Formula  Case  Method  Remark  Result
hydroxylated α-cristobalite SiO2(101) with 4.9 single silanols per nm²  reaction O-WCl4* + GeH4 → O-WHCl3* + GeH3Cl (ligand swap with a co-reactant; following O-H* + WCl5 → O-WCl4* + HCl; the grafted W is bonded to one O and one OH of the surface), lateral cell area of 1.63 nm²  r²SCAN+rVV10  -  W-H distance at the transition state (a bond that the reaction forms) 1.76 Å; Ge-Cl distance at the transition state (a bond that the reaction forms) 2.53 Å; H-Ge distance at the transition state (a bond that the reaction breaks) 2.02 Å; W-Cl distance at the transition state (a bond that the reaction breaks) 2.46 Å; lower bound on the transition state's imaginary frequency 237 cm-1
Ir(111)-(2×2) with 0.25 ML of O in fcc sites  S atom (bonded to H and C, and to Ir of the surface) of intact adsorbed EtSH, surface coverage 0.98 nm⁻²  r²SCAN on r²SCAN+rVV10 geometries  -  Bader charge of S (ground state) 0.15 e; Bader charge of S (with the core hole, counting its charge) -0.06 e; adsorbate's gain of Bader electrons with the core hole (which overstates the charge transfer) 0.63
wurtzite GaN with 25% Sc on the cation sublattice  (0001) film, +1% biaxial strain, Ga36Sc12N48 SQS cell, homogeneous polarization switching via the h-BN-like structure  DFT (LDA)  the same calculation in r2SCAN+rVV10 missed its lab check; real films switch at far lower fields  intrinsic coercive field from the path's steepest slope (forward) 26.0 MV/cm; intrinsic coercive field from the path's steepest slope (backward) 26.2 MV/cm
gas-phase reaction GaH2(NiPr2) → GaH2(NHiPr) + propene  -  ωB97M-V//PBE0-D3(BJ)  not checked against measurements  activation enthalpy at 298 K (one step) 289.4 kJ/mol; Gibbs energy of activation at 298 K and 1 bar (one step) 287 kJ/mol; Gibbs energy of activation at 500 K and 1 bar (one step) 286 kJ/mol; Gibbs energy of activation at 700 K and 1 bar (one step) 285 kJ/mol